[harmonic transition-state theory on RPBE//rev-vdW-DF2] cyclo[C(CH2CH3)CH2CH2CH2CH]* to cyclo[C(CH2CH3)CH2CH2CHCH]* + H* over Ru/Si-terminated CsCl-type RuSi(110) (remark: the reactant is unbound in this method, so this means little): log10 of the forward rate constant in s⁻¹ at 200 °C = 2.2, log10 of the forward rate constant in s⁻¹ at 300 °C = 4.1, log10 of the forward rate constant in s⁻¹ at 400 °C = 5.4
[r²SCAN with an RPA correction] BN (boron nitride) (P63mc, No. 186), I2 stacking fault on (0001): fault energy per unit area = -237 mJ/m²
[r2SCAN meta-GGA] amorphous multicomponent oxide with In, Ga and Zn cations in a mole ratio of 2:1:1, In atom (bonded to 6 O; 3.68 Å from the defect) at an O vacancy holding one H (charge -1; as H on metal; the missing O was bonded to 1 In and 2 Ga; nearest metals Ga at 1.9 Å, In at 2.0 Å, Ga at 2.7 Å, Zn at 3.1 Å and Zn at 3.3 Å) (remark: such values missed their lab check, which had only other elements; a learned potential made the glass; it may ionize in a larger cell; metals trap two of the electrons, and in HSE06 such forms are almost never as stable as charge +1; the sign means little, as η is near 1): QCC C_Q for In-115 = 220 MHz, electric-field-gradient (EFG) asymmetry η = 0.95
[scalar-relativistic r²SCAN] isolated Ge⁰–Hf⁰ atom pair, lowest-lying state found, unrestricted orbitals: net number of unpaired spins at a separation of 0.8 Å = 2, net number of unpaired spins at a separation of 0.9 Å = 2, net number of unpaired spins at a separation of 1 Å = 2, net number of unpaired spins at a separation of 1.1 Å = 2, net number of unpaired spins at a separation of 1.2 Å = 2, net number of unpaired spins at a separation of 1.3 Å = 2
[rev-vdW-DF2] B in place of one Al atom 4.7 Å below the Al(111) surface, B relaxes off the site (remark: this method missed its lab check on pure metals): substitutional impurity formation energy (μ_B set by gaseous BH3 minus 3/2 H2, μ_Al by bulk solid Al) = 0.67 eV
[scalar-relativistic MP2] an isolated pair of neutral Ne and K atoms, lowest electronic state found, classical scattering by the repulsive part of the potential, by centre-of-mass energy (remark: not checked against measurements): diffusion cross-section Q⁽¹⁾ at E = 100 eV = 2.62 Å², diffusion cross-section Q⁽¹⁾ at E = 300 eV = 1.38 Å², diffusion cross-section Q⁽¹⁾ at E = 1000 eV = 0.643 Å², diffusion cross-section Q⁽¹⁾ at E = 3000 eV = 0.257 Å²
[transition-state theory on rev-vdW-DF2//r²SCAN+rVV10] clean TiN(100), RuO4 adsorbed on a full inhibitor layer of ethanethiol (bound by EtSH → C2H5S* + ½ H2; 5.0 per nm²), less one molecule per cell,, A = 1.78 nm², P = 10 Pa (remark: not checked against measurements; with estimated vibrations): log10 of the equilibrium fractional coverage by the intact molecule at 250 °C, ignoring reactions = 0.0
[RPBE ΔSCF on r²SCAN+rVV10 geometries] bare, unpassivated NiSi(010) (space group No. 62, Pnma setting, b shortest), surface Ni atom (bonded to 4 Si, and to Cl of the adsorbate; 0.2 Å above the adsorbate-free surface's top heavy atom) beside reacted SiHCl3 (split into Cl2HSi (on Ni and Si) and Cl (on Si)), θ = 0.89 nm⁻² (remark: its lab check passed, but had no case like this; the thin slab distorts; the surface is metastable, as it has a lower form; other products may be lower): EB(Ni 2p3/2) − EB(substrate Ni 2p3/2) = -0.89 eV
[HSE06 hybrid DFT] monoclinic gallium oxide, V(Ga)–Si(Ga), charge -1, spin 1/2, on the Ga site with 4 O at a mean 1.84 Å and the Ga site with 4 O at a mean 1.84 Å, about Cs symmetry, nucleus: Si with 6 O at 1.74 to 1.86 Å, part of the defect, 3.82 Å from the atom with the most spin (remark: this charge is never the stable one; the isotropic part lacks core polarization): isotropic part of the ²⁹Si hyperfine tensor = 0.80 MHz, silicon-29 dipolar hyperfine coupling constant (A∥ − A_iso)/2 = -0.28 MHz
[PBEsol + Landauer transport] bcc Mo(110) / C54 TiSi2(001) junction, bottom → top, 11:4 surface cells, max. strain 2%, θ = 12° between close-packed rows of successive crystals, axes a < b < c (remark: the same calculation in r2SCAN missed its lab check on sharp joins of pure metals; an idealized interface): AR = 1.72 fΩ m², mean electron reflectivity seen from the lower Mo = 72.7 %, averaged electron reflection probability from the overlying TiSi2 side = 38.8 %, conductance per area from the Landauer formula = 0.3247 ×10¹⁵ S/m²
[transition-state theory on ωB97M-V//r²SCAN+rVV10 with a CCSD(T) cluster correction] Si(100)-(2×1)-H with singly H-terminated dimer atoms, reaction Si-H* + InMe3 → Si-InMe2* + CH4 (ligand exchange on a hydrogen-ended surface), A = 1.18 nm² per surface cell (remark: not checked against measurements): log k (base 10, s⁻¹) referenced to the adsorbed state, T = 300 °C = 0.9, log k (base 10, s⁻¹) referenced to the adsorbed state, T = 400 °C = 2.6
[transition-state theory on optB88-vdW//r²SCAN+rVV10] amorphous HfO2 with 6.7 OH per 100 Å² of surface, bis(ethylcyclopentadienyl)ruthenium adsorbed on a full inhibitor layer of bis(dimethylamino)dimethylsilane (bound by SiMe2(NMe2)2 + H* → SiC4H12N* + C2H7N; 1.7 per nm²), A = 1.19 nm² per cell (remark: not checked against measurements; one patch of a glass that a learned potential made; with estimated vibrations): Arrhenius E_des for intact molecular desorption at 250 °C = 0.90 eV, common logarithm of k_des in s⁻¹ for the molecularly adsorbed species leaving intact at 150 °C = 7.5, common logarithm of k_des in s⁻¹ for the molecularly adsorbed species leaving intact at 250 °C = 9.6, common logarithm of k_des in s⁻¹ for the molecularly adsorbed species leaving intact at 350 °C = 11.0